Simulation summary

Compound & Space group & Case & Theory & Result & lab value \\
\hline
Ba₂SrTi₃O₉ & #164 & - & DFT-PBEsol & calculated band gap 1.74 eV & - \\
SiGeO₄ & #65 & neutral Si antisite on the Ge site (Si_Ge), 24-atom supercell at -2.25% (001) epitaxial strain, {001} in tetragonal indexing & DFT (LDA) & calculated maximum gap around the Fermi energy 3.372 eV; calculated gap between the highest occupied and lowest unoccupied levels 3.372 eV & - \\
(001) CoNi₂Si₆ surface & #71 & film 22.6 angstroms in thickness & DFT-PBEsol & E_vac − EF 4.87 eV & - \\
(001) rutile hafnium oxide surface & #136 & film 4.8 angstroms in thickness & hybrid DFT (HSE06) & calculated Eg^dir 3.900 eV & bulk HfO2 (phase not stated): smallest direct gap 5.9 eV \\